At the ωB97M-V//r2SCAN+rVV10 with a CCSD(T) cluster correction level, the etch step (*O)2Si(OH)2 + HF(g) + HF(g) → (*O)2SiF(OH) + HF(g) + H2O(g) (HF replacing OH, with a second HF as the proton's relay) on hydroxylated α-quartz SiO2(0001) with 9.7 geminal silanols per nm² (1.44 nm² supercell) (remark: not checked against measurements) shows a total adsorption energy of both molecules before reaction, negative if bound of -0.90 eV.
According to rev-vdW-DF2//r2SCAN+rVV10, the etch step (*N)3Si(NH2) + HF(g) + HF(g) → (*N)3SiF + HF(g) + NH3(g) (HF replacing NH2, with a second HF as the proton's relay) on β-Si3N4(10-10) (NH2: 4.5 nm⁻², NH: 4.5 nm⁻²) (cell area 1.32 nm²) (remark: not checked against measurements; a proton is already shared or passed in the adsorbed state) has a total adsorption energy of the two co-adsorbed reactants (negative for exothermic adsorption) of -1.92 eV.